First-principles data

Within HSE06 hybrid DFT, Cu on the Si site in Cu8SiSe6 [Pmn21] (remark: By its imaginary polar vibration the perfect crystal would distort at 0 K, and these numbers are for the undistorted form) is found to have a (1-/2-) thermodynamic transition level above the valence band edge of 0.47 eV, a (1-/2-) thermodynamic transition level below the conduction band edge of 0.83 eV, a (2-/3-) thermodynamic transition level above the valence band edge of 1.06 eV and a (2-/3-) thermodynamic transition level below the conduction band edge of 0.23 eV.
A W atom occupying a Ta lattice site in double perovskite TaScSr2O6 [P21/c] was studied in r²SCAN with HSE06 band edges (remark: further charges may be stable), where its (1+/0) thermodynamic transition level above the valence band edge equals 4.06 eV, its (1+/0) thermodynamic transition level below the conduction band edge equals 1.04 eV, its (0/1-) thermodynamic transition level above the valence band edge equals 4.42 eV, its (0/1-) thermodynamic transition level below the conduction band edge equals 0.68 eV, its (1-/2-) thermodynamic transition level above the valence band edge equals 4.79 eV and its (1-/2-) thermodynamic transition level below the conduction band edge equals 0.31 eV.
Ge vacancy in ZrGeTe4 [Cmc21] was studied in HSE06 hybrid DFT (remark: further charges may be stable), where its (0/2-) thermodynamic transition level above the valence band edge equals 0.61 eV and its (0/2-) thermodynamic transition level below the conduction band edge equals 0.14 eV.
Within DD-RSH-CAM, Li on Be's site in BeGeAs2 [I-42d] is found to have a (0/1-) thermodynamic transition level above the valence band edge of 0.04 eV and a (0/1-) thermodynamic transition level below the conduction band edge of 1.26 eV.
Within DD-RSH-CAM, a P-site vacancy in RhPSe [P213] is found to have a (1+/0) thermodynamic transition level above the valence band edge of 0.63 eV and a (1+/0) thermodynamic transition level below the conduction band edge of 1.03 eV.
Within r²SCAN with HSE06 band edges, Mn on Nb's site in Sr4Nb2O9 [P63/m] is found to have a (0/1-) thermodynamic transition level above the valence band edge of 1.83 eV, a (0/1-) thermodynamic transition level below the conduction band edge of 3.58 eV, a (1-/2-) thermodynamic transition level above the valence band edge of 4.48 eV and a (1-/2-) thermodynamic transition level below the conduction band edge of 0.94 eV.
Within HSE06 hybrid DFT, Ge on As's site in LaAs2 [P21/c] (site 4e at 0.28 0.62 0.45) is found to have a (0/1-) thermodynamic transition level above the valence band edge of 0.12 eV and a (0/1-) thermodynamic transition level below the conduction band edge of 0.28 eV.
A S-site vacancy in YSbS3 [P21/m] (2e Wyckoff site, (x, y, z) = (0.46, 0.25, 0.33)) was studied in HSE06 hybrid DFT (remark: further charges may be stable), where its (2+/0) thermodynamic transition level above the valence band edge equals 0.80 eV and its (2+/0) thermodynamic transition level below the conduction band edge equals 0.58 eV.
Within DD-RSH-CAM, a H interstitial in Al4Sb3As [P-43m] is found to have a (1+/1-) thermodynamic transition level above the valence band edge of 0.67 eV and a (1+/1-) thermodynamic transition level below the conduction band edge of 0.80 eV.
An In-site vacancy in InN (indium nitride) was studied in HSE06 hybrid DFT, where its (2+/1+) thermodynamic transition level above the valence band edge equals 0.56 eV, its (2+/1+) thermodynamic transition level below the conduction band edge equals 0.11 eV, its (1+/0) thermodynamic transition level above the valence band edge equals 0.67 eV and its (1+/0) thermodynamic transition level below the conduction band edge equals 0.00 eV.
Within HSE06 hybrid DFT, interstitial W in 3R-WSe2 [R3m] (remark: further charges may be stable) is found to have a (2+/1+) thermodynamic transition level above the valence band edge of 0.52 eV, a (2+/1+) thermodynamic transition level below the conduction band edge of 1.02 eV, a (1+/0) thermodynamic transition level above the valence band edge of 1.03 eV and a (1+/0) thermodynamic transition level below the conduction band edge of 0.51 eV.
Se on the Bi site in Bi2Se3 (bismuth selenide) [C2/m] (crystallographic site 4i, (x, y, z) = (0.23, 0, 0.7)) was studied in HSE06 hybrid DFT (remark: further charges may be stable), where its (1+/1-) thermodynamic transition level above the valence band edge equals 0.76 eV and its (1+/1-) thermodynamic transition level below the conduction band edge equals 0.08 eV.
A Cu atom occupying a La site in La40O60 glass (at.%) (average over sites) was studied in HSE06 hybrid DFT (remark: this method failed its lab check; a learned potential made the glass), where its (1-/2-) thermodynamic transition level above the valence band edge equals 2.19 eV and its (1-/2-) thermodynamic transition level below the conduction band edge equals 2.59 eV.
Within HSE06 hybrid DFT, Ge on Zn's site in chalcopyrite ZnGeAs2 [I-42d] is found to have a (2+/1+) thermodynamic transition level above the valence band edge of 0.84 eV, a (2+/1+) thermodynamic transition level below the conduction band edge of 0.19 eV, a (1+/0) thermodynamic transition level above the valence band edge of 0.99 eV and a (1+/0) thermodynamic transition level below the conduction band edge of 0.04 eV.
Within r²SCAN+rVV10 with HSE06 band edges, Mg on Cu's site in sulvanite-type Cu3VTe4 [P-43m] (remark: further charges may be stable) is found to have a (0/1-) thermodynamic transition level above the valence band edge of 0.69 eV and a (0/1-) thermodynamic transition level below the conduction band edge of 0.41 eV.
Interstitial H in Sr6TiO8 [Fm-3m] was studied in DD-RSH-CAM (remark: further charges may be stable), where its (1+/1-) thermodynamic transition level above the valence band edge equals 4.83 eV and its (1+/1-) thermodynamic transition level below the conduction band edge equals 1.41 eV.
Within HSE06 hybrid DFT, interstitial O in cristobalite-type BAsO4 [I-4] is found to have a (1-/2-) thermodynamic transition level above the valence band edge of 4.94 eV and a (1-/2-) thermodynamic transition level below the conduction band edge of 1.92 eV.
The Mg–Ca complex (Mg_Al–Ca_La) in rhombohedral AlLaO3 was studied in HSE06 hybrid DFT (remark: the host may rearrange around Ca_La–Mg_Al(+2); the host may rearrange around Ca_La–Mg_Al(+1); a level of Ca_La–Mg_Al may be missing), where its (2+/1+) thermodynamic transition level above the valence band edge equals 0.16 eV and its (2+/1+) thermodynamic transition level below the conduction band edge equals 5.30 eV.
Interstitial Ga in K2LiGaF6 [Fm-3m] was studied in r²SCAN with HSE06 band edges (remark: further charges may be stable), where its (1+/1-) thermodynamic transition level above the valence band edge equals 6.91 eV and its (1+/1-) thermodynamic transition level below the conduction band edge equals 2.12 eV.
Within HSE06 hybrid DFT, an O atom occupying an As lattice site in SrGa2As2 (strontium gallium arsenide) [P2/m] (2n position, fractional coordinates 0.26, 0.5, 0.53) is found to have a (1+/0) thermodynamic transition level above the valence band edge of 0.24 eV, a (1+/0) thermodynamic transition level below the conduction band edge of 0.59 eV, a (0/1-) thermodynamic transition level above the valence band edge of 0.46 eV and a (0/1-) thermodynamic transition level below the conduction band edge of 0.37 eV.
A vanadium atom occupying a Ca lattice site in SrCa2BiN (strontium calcium bismuth nitride) [P4/mmm] was studied in r²SCAN+rVV10 with HSE06 band edges (remark: further charges may be stable), where its (2+/1+) thermodynamic transition level above the valence band edge equals 0.39 eV, its (2+/1+) thermodynamic transition level below the conduction band edge equals 0.44 eV and its (1+/0) thermodynamic transition level below the conduction band edge equals 0.22 eV.
Within HSE06 hybrid DFT, a native Ge interstitial in Li2GeO3 [Cmc21] (remark: further charges may be stable) is found to have a (4+/2+) thermodynamic transition level above the valence band edge of 1.69 eV, a (4+/2+) thermodynamic transition level below the conduction band edge of 3.98 eV and a (2+/0) thermodynamic transition level below the conduction band edge of 1.64 eV.
Within HSE06 hybrid DFT, a Se-site vacancy in TlDySe2 (thallium dysprosium selenide) [R-3m] (remark: further charges may be stable; 4f levels left out) is found to have a (2+/1+) thermodynamic transition level above the valence band edge of 0.63 eV, a (2+/1+) thermodynamic transition level below the conduction band edge of 1.07 eV, a (1+/0) thermodynamic transition level above the valence band edge of 0.88 eV and a (1+/0) thermodynamic transition level below the conduction band edge of 0.82 eV.
Within r²SCAN with HSE06 band edges, a native O interstitial in α-quartz-type GaAsO4 [P3121] is found to have a (3+/2+) thermodynamic transition level above the valence band edge of 0.39 eV, a (3+/2+) thermodynamic transition level below the conduction band edge of 5.02 eV, a (1+/0) thermodynamic transition level above the valence band edge of 1.82 eV and a (1+/0) thermodynamic transition level below the conduction band edge of 3.58 eV.